Relaxed structures from a DFT study of an O vacancy near the interface of Al2O3 on Ga-terminated GaAs(001)

They can include metastable forms and reference structures, such as a clean host or a free molecule. Learned potentials proposed many of the starting structures, and made any amorphous part.

A periodic cell (Al112As96Ga112H4O189), relaxed in HSE06:
513
Lattice="11.3358 11.3358 0 -11.3358 11.3358 0 -0.0466 0.1965 31.2178" pbc="T T T"
Ga -2.668 8.693 0.148
Ga 8.674 8.691 0.144
O 1.75 4.098 0.225
Ga -8.764 8.832 0.223
Ga 2.578 8.816 0.214
Ga -3.158 14.087 0.241
Ga 8.161 14.086 0.245
Ga 0.139 11.244 0.312
Ga -11.2 11.258 0.313
O 1.729 15.407 0.261
Ga -5.513 16.835 0.301
Ga 5.8 16.84 0.31
Ga -6.067 11.812 0.477
Ga 5.271 11.802 0.48
Ga 2.869 2.912 0.962
Ga 2.87 14.229 0.981
As -1.523 4.295 1.377
As -1.513 15.63 1.385
As 1.26 7.152 1.462
As -4.268 7.265 1.48
As 7.076 7.264 1.477
As 1.266 18.499 1.476
As -1.439 10.047 1.734
As -7.233 10.063 1.698
As 4.103 10.051 1.696
As 9.897 10.05 1.732
As 4.386 4.444 1.938
As -9.989 12.678 1.908
As 1.346 12.659 1.917
As -4.365 12.808 1.86
As 6.967 12.8 1.867
As 4.375 15.777 1.949
Ga -2.873 5.741 2.915
Ga -2.869 17.075 2.917
Ga -0.116 2.97 2.983
Ga 2.7 5.846 3.019
Ga -5.723 8.608 2.995
Ga 5.614 8.604 2.994
Ga -0.108 14.299 2.987
Ga 2.698 17.179 3.031
Ga -0.033 8.528 3.05
Ga -0.036 19.872 3.058
Ga -2.882 11.381 3.182
Ga 8.451 11.379 3.185
Ga 2.794 11.341 3.299
Ga -8.544 11.355 3.294
Ga -5.63 14.304 3.324
Ga 5.704 14.301 3.327
As 1.334 4.352 4.438
As -1.482 7.121 4.442
As 1.333 15.686 4.445
As -1.482 18.458 4.445
As -1.488 1.561 4.499
As -7.17 7.23 4.456
As 4.167 7.225 4.454
As -4.332 9.961 4.523
As 7.003 9.957 4.524
As -1.487 12.896 4.501
As -4.196 4.431 4.566
As 1.329 9.916 4.583
As -7.125 12.848 4.612
As 4.21 12.843 4.613
As -4.196 15.768 4.566
As 1.33 21.263 4.581
Ga -0.074 0.101 5.909
Ga 2.739 2.952 5.933
Ga -0.06 5.748 5.904
Ga -5.742 5.803 5.891
Ga 5.594 5.803 5.891
Ga -2.888 8.536 5.905
Ga 8.447 8.535 5.909
Ga -0.073 11.433 5.908
Ga 2.74 14.284 5.936
Ga -0.062 17.084 5.907
Ga -2.857 2.949 5.974
Ga -8.545 8.577 5.977
Ga 2.792 8.571 5.979
Ga -5.704 11.412 5.982
Ga 5.632 11.41 5.983
Ga -2.857 14.284 5.975
As 1.343 1.502 7.35
As 4.193 4.367 7.32
As -1.481 9.996 7.315
As 9.855 9.997 7.315
As 4.194 15.703 7.32
As -1.448 4.349 7.377
As -4.325 7.172 7.357
As 1.354 7.153 7.356
As 7.01 7.17 7.358
As -7.14 10.007 7.382
As 4.196 10.004 7.382
As 1.342 12.835 7.35
As -4.29 12.859 7.366
As 7.046 12.858 7.366
As -1.449 15.685 7.379
As 1.354 18.492 7.355
Ga -0.064 2.911 8.786
Ga -2.904 5.746 8.775
Ga 2.789 5.762 8.768
Ga -5.721 8.596 8.793
Ga -0.057 8.602 8.765
Ga 5.615 8.596 8.795
Ga -8.567 11.425 8.784
Ga -2.871 11.417 8.754
Ga 2.769 11.423 8.784
Ga 8.465 11.417 8.754
Ga -0.065 14.246 8.786
Ga -5.739 14.276 8.762
Ga 5.597 14.276 8.761
Ga -2.905 17.081 8.777
Ga 2.789 17.099 8.766
Ga -0.057 19.939 8.765
As 1.371 4.334 10.154
As -1.494 7.187 10.173
As 4.181 7.193 10.207
As -4.286 10.023 10.174
As 1.36 10.004 10.221
As 7.05 10.023 10.175
As -7.14 12.844 10.182
As -1.477 12.817 10.207
As 4.196 12.843 10.181
As 9.86 12.816 10.207
As -4.32 15.67 10.211
As 1.371 15.671 10.153
As 7.016 15.67 10.21
As -1.494 18.524 10.173
As 4.18 18.529 10.205
As 1.36 21.34 10.22
Ga -0.04 5.768 11.544
Ga -0.041 17.104 11.543
Ga 2.753 2.915 11.577
Ga -5.726 5.791 11.617
Ga 5.611 5.792 11.618
Ga -2.898 8.605 11.61
Ga 8.438 8.605 11.612
Ga -5.697 11.429 11.592
Ga 5.639 11.428 11.592
Ga -2.93 14.202 11.626
Ga 8.406 14.202 11.625
Ga 2.752 14.251 11.575
Ga 2.775 8.592 11.677
Ga -0.046 11.431 11.652
Ga 11.289 11.43 11.653
Ga 2.774 19.928 11.676
As -1.439 4.314 12.921
As -1.44 15.652 12.922
As 4.147 4.351 12.956
As 1.328 7.127 13.047
As -4.351 7.256 13.045
As 6.986 7.256 13.048
As -7.081 10.038 13.037
As 4.255 10.038 13.037
As 4.146 15.687 12.955
As 1.327 18.463 13.047
As 1.378 1.532 13.056
As -1.458 9.977 13.051
As -4.343 12.8 13.103
As 6.993 12.8 13.103
As 1.377 12.869 13.056
As -1.457 21.312 13.053
Ga -2.848 5.76 14.245
Ga -2.847 17.097 14.25
Ga -0.06 2.985 14.441
Ga -8.452 11.493 14.443
Ga 2.884 11.494 14.442
Ga -5.851 14.288 14.408
Ga -0.062 14.322 14.442
Ga 5.483 14.286 14.406
Ga 2.779 5.708 14.453
Ga -0.029 8.586 14.496
Ga -2.901 11.318 14.494
Ga 8.435 11.318 14.496
Ga 2.777 17.043 14.453
Ga -0.029 19.921 14.499
Ga -5.789 8.617 14.591
Ga 5.548 8.619 14.593
As -4.351 4.447 15.582
As -4.35 15.784 15.586
As -1.499 7.048 15.829
As -9.755 9.956 15.787
As 1.581 9.956 15.784
As -1.467 12.83 15.802
As 9.871 12.829 15.803
As -1.497 18.384 15.835
As 4 7.214 15.895
As 3.999 18.549 15.893
As 1.36 4.315 15.959
As -7.224 12.987 15.996
As 4.11 12.987 15.996
As 1.356 15.653 15.962
As -4.25 9.956 16.084
As 7.086 9.958 16.086
Ga -3.121 14.228 16.9
Ga 8.215 14.229 16.897
Ga -5.723 5.832 17.044
Ga 5.615 5.835 17.047
Ga -11.112 11.527 16.981
Ga 0.223 11.527 16.975
Ga -5.524 11.736 17.231
Ga 5.811 11.738 17.232
Ga 0.161 5.979 17.33
Ga -3.137 8.024 17.347
Ga 0.161 17.315 17.341
Ga -3.132 19.364 17.353
Ga 2.376 2.722 17.613
Ga 2.373 14.058 17.613
Ga 2.638 8.59 17.702
Ga 2.637 19.926 17.703
O 0.898 7.682 17.914
O -4.344 13.114 17.897
O 6.993 13.115 17.894
O 0.899 19.02 17.922
O -4.68 7.167 17.957
O 6.661 7.17 17.961
H -6.32 16.105 18.045
H 5.015 16.101 18.041
O -10.045 12.57 18.192
O 1.288 12.569 18.188
O -0.169 10.409 18.432
O -0.166 21.746 18.439
O -2.632 3.688 18.463
O -2.632 15.02 18.468
O -7.032 8.389 18.654
O 4.309 8.393 18.655
O -6.541 11.224 18.698
O 4.793 11.228 18.7
Al -0.24 8.704 18.815
Al -0.236 20.042 18.827
O -0.084 5.078 18.926
O -1.916 8.011 18.862
O -0.088 16.418 18.938
O -1.914 19.355 18.871
O 2.822 3.883 19.011
O 2.818 15.218 19.009
O -9.015 9.982 19.222
O 2.319 9.981 19.216
Al -5.53 7.614 19.547
Al -3.794 13.772 19.507
Al 7.542 13.774 19.504
Al 5.811 7.62 19.55
Al -10.217 11.29 19.559
Al 1.115 11.288 19.555
Al -1.313 3.877 19.687
Al -1.317 15.212 19.695
Al -7.313 9.746 19.799
Al 4.021 9.751 19.796
Al 1.375 4.752 20.13
Al -6.127 12.118 20.115
Al 5.206 12.122 20.119
O -4.956 15.116 20.084
O 6.38 15.116 20.082
Al -6.955 15.378 20.087
Al 4.376 15.382 20.084
Al 1.37 16.085 20.143
O 4.923 6.06 20.23
O 4.912 17.392 20.228
O -2.208 2.309 20.319
O 1.883 6.593 20.291
O -4.418 12.085 20.325
O 6.916 12.091 20.325
O -2.213 13.645 20.329
O 1.867 17.927 20.307
O 0.336 3.171 20.356
O -4 6.908 20.401
O -5.275 9.301 20.449
O 0.33 14.504 20.359
O -3.996 18.25 20.406
O 6.065 9.308 20.451
Al -2.461 7.687 20.58
O -0.027 8.595 20.59
Al -2.457 19.027 20.59
O -0.027 19.932 20.603
O -6.986 13.561 20.693
O 4.347 13.565 20.694
Al -4.113 5.199 20.81
O -0.446 11.279 20.779
O 10.894 11.279 20.786
Al -4.113 16.539 20.809
O -2.299 4.918 20.862
O -2.3 16.255 20.868
Al 3.468 6.691 21.048
O -9.483 12.22 21.004
O 1.849 12.214 20.997
O -2.607 9.365 21.108
O 8.731 9.368 21.128
Al 3.457 18.024 21.051
O -7.508 8.439 21.17
O 3.828 8.443 21.169
Al -4.012 10.495 21.209
Al 7.327 10.504 21.211
O -7.06 11.014 21.188
O 4.273 11.017 21.189
O 3.087 4.655 21.283
O 3.079 15.988 21.279
Al 0.573 7.074 21.41
Al -1.605 12.457 21.362
Al 9.735 12.462 21.359
Al 0.554 18.4 21.428
O 0.297 5.298 21.647
Al -0.942 9.798 21.592
Al -0.937 21.136 21.604
Al 0.896 2.207 21.67
Al 0.888 13.533 21.67
O 0.295 16.621 21.674
Al -7.951 12.518 21.824
Al 3.375 12.527 21.826
O -1.454 7.141 22.051
O -1.446 18.469 22.056
Al 5.016 9.273 22.248
O -2.774 11.566 22.229
O 8.558 11.586 22.231
Al -6.318 9.26 22.254
Al -1.352 5.27 22.391
Al -1.356 16.588 22.41
O -4.581 5.209 22.527
O -4.583 16.54 22.526
O -0.571 1.849 22.623
O -0.572 13.171 22.629
O 2.166 2.737 22.816
O -4.869 10.318 22.848
O 6.466 10.33 22.847
O 2.164 14.059 22.806
O 3.551 6.553 22.921
O 3.541 17.886 22.92
Al 2.99 4.476 23.037
O 1.053 7.684 23.015
O -5.301 7.866 23.044
O 6.035 7.878 23.042
Al 2.988 15.791 23.031
O 1.032 19.011 23.035
O -2.323 3.862 23.316
Al -5.952 6.181 23.331
Al 5.395 6.187 23.33
O -0.591 9.683 23.327
O -4.669 13.435 23.262
O 6.667 13.449 23.269
O -2.327 15.171 23.299
O -0.596 21.038 23.341
O -7.35 12.181 23.46
O 3.983 12.189 23.459
Al -4.114 15.121 23.5
Al 7.22 15.137 23.514
O -7.621 9.393 23.608
O 3.722 9.408 23.605
O -6.701 15.71 23.629
O 4.639 15.706 23.616
Al -0.683 7.624 23.823
Al 2.649 7.922 23.789
Al -3.682 11.674 23.755
Al 7.645 11.712 23.753
Al -0.701 18.938 23.84
Al 2.636 19.241 23.799
Al -1.5 2.466 23.999
O -0.704 5.829 24.021
Al -1.498 13.79 24.008
Al -4.203 8.857 24.094
Al 7.13 8.89 24.078
O -0.761 17.147 24.065
O -9.838 12.021 24.273
O 1.482 12.025 24.282
Al -6.003 12.948 24.278
Al 5.322 12.967 24.28
Al 0.375 10.667 24.471
Al -8.256 10.887 24.455
Al 3.072 10.9 24.453
O 2.054 15.742 24.549
Al 0.387 22.01 24.471
Al 1.536 2.57 24.607
O 2.025 4.435 24.552
O -3.097 10.184 24.576
O 8.226 10.226 24.579
Al 1.507 13.927 24.618
O -2.565 7.808 24.686
O -2.559 19.194 24.655
O -2.58 12.717 24.834
O 8.751 12.748 24.839
O -0.179 3.086 24.953
O 1.759 9.689 25.008
O -0.205 14.439 24.971
O 1.756 21.023 25.019
O -6.047 6.282 25.084
O 5.326 6.275 25.083
O -4.919 11.825 25.209
O 6.408 11.847 25.213
O -4.507 15.53 25.151
O 6.8 15.547 25.16
Al -0.468 4.805 25.39
Al -6.311 15.787 25.418
Al 4.983 15.797 25.416
O 2.322 7.183 25.464
Al -1.854 9.377 25.501
O -6.657 13.979 25.518
O 4.66 13.99 25.521
Al -0.729 16.135 25.5
O 2.288 18.503 25.47
Al -1.85 20.762 25.47
O -0.316 8.17 25.566
O -5.226 8.949 25.627
O 6.129 8.954 25.627
O -0.337 19.513 25.58
O -0.73 10.771 25.825
O -0.721 22.136 25.821
O -7.35 11.389 25.934
O 3.982 11.393 25.933
Al 2.242 5.459 26.003
Al 2.181 16.77 25.993
Al 1.333 8.464 26.222
Al 1.322 19.796 26.229
O -1.947 5.126 26.323
Al -5.487 7.328 26.344
Al 5.896 7.322 26.332
O 2.023 2.295 26.369
Al -5.689 10.518 26.369
Al 5.646 10.525 26.363
Al -3.545 12.469 26.405
Al 7.783 12.489 26.413
O 2.013 13.632 26.379
Al -2.377 7.094 26.496
Al -2.333 18.508 26.463
O 3.752 4.872 26.631
Al -7.637 13.058 26.594
Al 3.688 13.06 26.598
O 3.712 16.218 26.641
Al -3.739 4.569 26.708
O 0.624 5.228 26.725
Al -3.686 15.895 26.692
O 0.56 16.546 26.733
O -3.999 6.501 26.816
O -3.92 17.823 26.762
O -3.422 14.097 27.029
O 7.91 14.115 27.039
O -2.457 8.904 27.096
O -2.439 20.269 27.081
O -6.73 7.237 27.584
O 4.649 7.241 27.574
Al -0.796 11.074 27.553
Al 10.534 11.086 27.553
O -4.65 11.482 27.605
O 6.68 11.491 27.606
O 2.094 9.011 27.742
O -5.28 15.892 27.748
O 2.083 20.353 27.747
Al 0.857 2.298 27.767
O -6.509 9.84 27.846
O 4.832 9.841 27.838
O -2.257 12.014 27.795
O 9.07 12.018 27.795
Al 0.865 13.622 27.78
O 6.028 15.867 27.78
O -0.667 3.16 27.984
O -1.391 6.909 27.985
O -10.644 11.892 28.025
O 0.699 11.879 28.024
O -0.653 14.485 28.026
O -1.39 18.232 27.958
Al -0.937 5.169 28.081
Al -0.876 16.51 28.113
Al 4.506 5.546 28.236
O -6.985 13.012 28.207
O 4.346 13.01 28.21
Al 4.489 16.875 28.247
Al -2.329 2.656 28.419
Al -7.596 8.543 28.384
Al 3.755 8.536 28.374
Al -2.317 13.975 28.4
O -0.32 9.686 28.503
O -0.323 21.031 28.501
O -2.71 15.875 28.629
O -2.723 4.513 28.726
Al -1.673 8.538 28.755
Al -6.503 11.317 28.763
Al 4.838 11.315 28.759
Al -1.672 19.883 28.753
Al 1.432 10.344 28.908
Al -9.91 10.355 28.909
O 1.864 2.84 29.104
O 3.03 5.393 29.087
O 1.864 14.162 29.126
O 3.048 16.695 29.145
Al -3.638 11.453 29.204
Al 7.697 11.454 29.203
Al -4.378 16.214 29.236
Al -4.399 4.861 29.267
O -8.313 11.294 29.278
O 3.03 11.285 29.282
Al 3.14 13.043 29.53
Al -8.2 13.054 29.519
O 0.097 5.339 29.567
O 0.12 16.69 29.597
O -5.651 6.038 29.719
O 5.683 6.025 29.708
O -2.908 9.844 29.709
O 8.428 9.836 29.699
Al 1.718 4.582 29.769
Al 1.725 15.895 29.808
O -3.039 13.194 29.861
O 8.293 13.183 29.87
O 3.518 8.475 30.05
O -7.831 8.484 30.058
O 6.015 11.449 30.074
O -5.322 11.456 30.072
H -0.567 0.969 30.403
H -0.56 12.297 30.404
O -1.548 19.051 30.446
O -1.552 7.719 30.457
O 1.182 10.14 30.692
O 1.176 21.486 30.693
O -4.377 15.59 30.874
O 6.904 15.563 30.902
O -7.397 13.307 31.04
Ga -0.476 6.254 31.123
O 3.94 13.297 31.052
Ga -0.464 17.602 31.151
